At the B3LYP-D4/C-PCM with 12 explicit outer waters level, aqueous-phase C₃H₁₀N₂ (singlet; ligand, in any protonation state: 1,3-diaminopropane) shows an average number of H-bonds donated to outer-shell waters of 0.3 and an average number of solute–outer water hydrogen bonds with the solute as acceptor of 2. At the DFT-HSE06 level, a vacancy on an O site in a stack of (010)-oriented monoclinic HfO₂ between W(110) electrodes, enriched by 5.6 O atoms per square nanometre (1.8 angstrom from the electrode's outer atomic plane at interface no. 1, bonding partners 2 Hf and 2 W, 9.4×10¹³ per square centimetre) (remark: one site in one model; includes a wider rearrangement of the stack; not checked against measurements) shows a defect formation energy, E_F set by the metal electrode, μ from the total energy of the O₂ molecule of 4.69 eV, an O scavenging energy, site to electrode interstitial (negative if favorable) of 5.25 eV and a ΔE_seg of O from this site to the nearer interface (negative = favourable) of 0.91 eV. According to DFT-r2SCAN, hydrogen interstitial (H_i) in a-In-Ga-Zn-O with In:Ga:Zn = 1:2:1 (mean value over the sites) (remark: a learned potential made the glass; not checked against measurements; leaves out levels buried in the valence band, so may be too shallow; some of its traps are shallow in r2SCAN, and may ionise in a larger cell) has a filled Kohn-Sham defect level relative to the conduction band minimum (charge -1, as a hydroxyl beside two trapped electrons) of -0.53 eV. According to HSE06 ΔSCF, a Ga atom (bonded to 4 N at 1.93 to 1.95 Å; 2.4 Å from the defect's centre; 6.1 Å into the GaN from the interface at the Ga face (0001) of GaN) at interstitial H (charge +1; 5.4 Å into the GaN from the interface at the N face (000-1) of GaN) in a stack of Al₀.₂₅Ga₀.₇₅N/GaN(0001) with the Al₀.₂₅Ga₀.₇₅N coherently strained to the substrate (remark: atoms' shifts narrowly missed their lab check; one small model of the interface; the alloy is an ordered stand-in) has a Ga 2p CLS vs. the mean BE in the defect-free GaN interior of 0.42 eV. At the HSE06 on r2SCAN geometries level, an O atom (bonded to 3 In and 1 Zn; 3.78 Å from the defect) at an O vacancy holding two H (charge 0; as two H on metals; the missing O was bonded to 2 In and 2 Zn; nearest metals In at 2.1 Å, Zn at 2.2 Å, Zn at 2.3 Å, In at 2.3 Å and Zn at 3.3 Å) in amorphous In-Zn-O with In:Zn = 2:1 (remark: such values missed their lab check; a learned potential made the glass) shows a ¹⁷O NMR quadrupolar coupling parameter C_Q of -3.07 MHz. At the HSE06-D3(BJ)//r2SCAN+rVV10 level, the etch step CCl4(g) → CCl3 (on 1 Ga and 1 O) + Cl (on 2 Zn) (CCl4 breaking its C-Cl bond) on uncovered amorphous InGaZnO₄ surface (A = 1.16 nm² per surface cell) (remark: not checked against measurements; one patch of a glass that a learned potential made; the saddle may be that of another motion) shows an activation barrier relative to the adsorbed state of 0.62 eV, a transition state energy with respect to the separated reactants of -0.35 eV, a reverse barrier of 2.73 eV and a largest cumulative energy rise between any state and a later one on the reaction pathway of 0.62 eV. According to r2SCAN-D4/SMD//B3LYP-D4, the Si–N scission reaction between F⁻ and a water-solvated silicon nitride cluster (Si(OH)₂F-NHSiH₃) (associative pathway, 3 additional explicit waters, etchant concentration 1 mol/L) (remark: this method missed its lab check) has a Gibbs free energy of the product complex relative to the separated reactants at 25 °C of -28.5 kJ mol⁻¹. According to rev-vdW-DF2 on r2SCAN+rVV10 geometries, the reaction Si-CH3 + H2 → Si-H + CH4 of one molecule with one Si-CH3 bond in amorphous organosilicate dielectric (SiCOH) averaging 0.67 methyl groups per silicon atom (simulated as Si₂₇C₁₈O₄₅H₅₄) (a single typical 1.84 Å bond between the attacked Si (bound to 3 O, 1 C) and the leaving C (bound to 3 H, 1 Si, angles to the bond 110°, 110°, 111°)) (remark: barely checked against measurements; the glass is a bond-switching model; other bonds change too; probably about 0.2 eV too low, to judge by coupled cluster on molecules) has an E(TS) − E(free molecule) − E(empty glass) of 2.92 eV and an E_TS − E(lowest state of the molecule beside the bond) of 3.06 eV. At the DD-PBE0 on HSE06 geometries level, F incorporated on the O sublattice neighboring N incorporated on the O sublattice (F(O)–N(O)) in bixbyite indium oxide (charge +1, spin 1/2, about C1 symmetry, nucleus: In with 1 N at 2.11 Å, 4 O at 2.16 to 2.19 Å and 1 F at 2.28 Å, 2.11 Å from the atom with the most spin) (remark: the isotropic part lacks core polarization) shows an isotropic hyperfine coupling constant a_iso for ¹¹⁵In of -225 MHz and a ¹¹⁵In anisotropic HF coupling A_aniso (A∥ = A_iso + 2A_aniso) of -3.40 MHz. At the ωB97M(2)//PBE0-D3(BJ) level, the gas-phase reaction [Y(tBu)3]2 → 2 Y(tBu)3 (remark: not checked against measurements) shows a ΔH_diss(298 K) of 196.4 kJ mol⁻¹. At the r2SCAN+rVV10 level, the reaction N-H* + IiPr → N* and (IiPr·H)* (IiPr = 1,3-diisopropylimidazol-2-ylidene) on amorphous Si₃N₄ with 4.3×10¹⁴ cm⁻² NH₂ and 4.3×10¹⁴ cm⁻² NH (slab cell with a surface area of 2.33 nm²) (remark: its edge-sharing tetrahedra may be unusually reactive; one patch of a glass that a learned potential made; the slab has a lower form) shows a H–C bond length of the newly formed bond in the product of 1.09 Å. At the PBE0-D3(BJ) level, the gas-phase reaction Mo(NEtMe)6 → Mo(NHMe)(NEtMe)5 + C2H4 (remark: not checked against measurements) shows a H_TS − H_reactants at 298 K, single step of 251.9 kJ mol⁻¹ and an entropy of activation at 298 K and 1 bar (one step) of 3 J/(mol K). According to ωB97M-V//r2SCAN+rVV10, the reaction Hf* + 4 F* + H2(g) → Hf vacancy + HfHF3(g) + HF(g) at a top Hf atom (originally bonded to 6 F) on (100)-oriented HfF₄ surface (A = 1.52 nm² per surface cell) (remark: r2SCAN+rVV10 missed its lab check on which materials etch) has a total reaction energy per atom removed of 5.69 eV. According to RPBE//rev-vdW-DF2, the reaction SiClF3* → SiF3* + Cl* on Si-terminated PtSi(011) (axes b < a < c) (remark: the reactant is unbound in this method, so this means little) has a transition-state energy relative to the adsorbed reactant of 0.79 eV. At the PBE0-D3(BJ)//ωB97X-D3(BJ) level, gaseous Ga(NH2)3 (name: triamidogallium) (remark: not checked against measurements) shows an adiabatic ionization energy of 8.61 eV. At the DFT-PBEsol level, P21/c monoclinic Hf₀.₅Zr₀.₅O₂ with 12.5% Gd and 6.25% Ge cation-site substitution and 3.12% compensating O-site vacancies (stress-free, Hf₁₃Zr₁₃Gd₄Ge₂O₆₂ SQS supercell, one configuration) (remark: not checked against measurements) shows a smallest pseudocubic lattice constant of 5.172 Å, an intermediate-length cell edge in the pseudocubic setting of 5.201 Å and a max(a_pc, b_pc, c_pc) of 5.293 Å. At the r2SCAN+rVV10 level, the band of the symmetric Si-C stretch of CH3 bonded to Si (one mode per cell) at the reacting site after the step O-H* + SiMe3(NMe2) → O-SiMe3* + HNMe2 on hydroxylated m-HfO₂(1̄11) with 2.3 terminal and 2.3 bridging OH groups per nm² (A_cell = 1.3 nm²) (remark: such values missed their lab check in r2SCAN+rVV10; the product may have lower forms) shows a harmonic frequency ω of 618 cm^-1 and a harmonic vibrational frequency upon H-to-D isotopic substitution of 546 cm^-1. According to r2SCAN+rVV10, the reaction OH* + aniline → NHPh* + H2O on model native oxide of Cu: Cu₂O(100), bridging OH coverage 5.6 per nm² (slab cell with a surface area of 1.43 nm²) (remark: not checked against measurements) has an E(adsorbed products) − E(separated reactants) of -0.92 eV, a reaction energy from the separated reactants to the separated products of -0.31 eV and a desorption energy of the gaseous by-product of 0.61 eV. According to r2SCAN+rVV10, a single Ir adatom at a B-type step on Ir(111) with 50% Ti in the edge row, at every other site (remark: the adatom is metastable, as it's lower once it enters or rearranges the surface; the added element's arrangement is assumed) has a closest Ir contact distance at the base of the step of 2.52 Å, an atoms-in-molecules (Bader) charge at the step foot of -0.38 e and an absolute value of the Hirshfeld magnetic moment at the step's foot of 0.06 μ_B. According to r2SCAN+rVV10, the etch step (*O)2SiF2 + CF2(g) → (*O)SiF2-CF2-*O (CF2 inserting into the Si-O back bond) on (0001)-oriented α-quartz (SiO₂) with surface fluorine at an areal density of 9.7 atoms/nm² (1.44 nm² slab model) has a new Si-C bond length in the product of 1.90 Å and a new O-C bond length in the product of 1.36 Å. At the r2SCAN-D4/SMD//B3LYP-D4 level, the aqueous cleavage of the Si-Si bond of SiH2(OH)-Si(SiH3)2GeH3 (a cluster model of SiGe) by F⁻ (3 further explicit waters, etchant at 1 mol/L, associative path) (remark: this method missed its lab check) shows a largest free energy barrier at 25 °C measured from the reactants or any preceding minimum of 33.5 kJ mol⁻¹ and a log10 of the reaction rate per bond in 1/s from the Eyring equation at 25 °C with 1 M etchant of 6.9. According to DFT-r2SCAN, the hydrogen interstitial in an orthorhombic Hf₀.₅Zr₀.₅O₂ capacitor with W(001) electrodes (depth in electrode 3.0 Å (from interface 1), sheet density 7.5×10¹³ cm⁻²) (remark: one site in one model; only its sign was checked against measurements) has an electron Schottky barrier shift (positive if the effective work function rises) of 0.00 eV. According to RPBE//rev-vdW-DF2, the (1 0 2) surface plane of orthorhombic rhodium silicide (RhSi) in Pnma (outer planes as cut: Rh/Rh/Si/Rh at depths of 0.0/0.5/1.1/1.4 Å, axes: 5.6 × 3.1 × 6.4 Å) (remark: not checked against measurements) has a specific surface energy (at mid-range chemical potentials) of 1.88 J/m^2. According to r2SCAN+rVV10, Lu-doped polar orthorhombic Hf₀.₅Zr₀.₅O₂ (Pca2₁) with Lu on 6.25% of cation sites and charge-compensating vacancies on 1.56% of O sites (zero stress, single Hf₁₅Zr₁₅Lu₂O₆₃ SQS, single domain, axis 1 ∥ long axis, axis 3 ∥ P (fluorite reference)) (remark: not checked against measurements) has a second-order elastic constant C11 of 379 GPa, a second-order elastic constant C22 of 390 GPa, a second-order elastic constant C33 of 385 GPa, a second-order elastic constant C23 of 129 GPa, a second-order elastic constant C13 of 118 GPa and a second-order elastic constant C12 of 152 GPa.